Calculated properties

| formula | symmetry | system | functional | closest scandium–silicon distance, charge state 0 [Å] | scandium displacement from the lattice site in the 0 charge state [Å] | closest scandium–silicon distance, charge state -1 [Å] | scandium displacement from the lattice site in the -1 charge state [Å] |
|---|---|---|---|---|---|---|---|
| zinc-blende GeSi | F-43m | Sc on Ge's site | DD-RSH-CAM | 2.57 | 0.64 | 2.66 | 1.03 |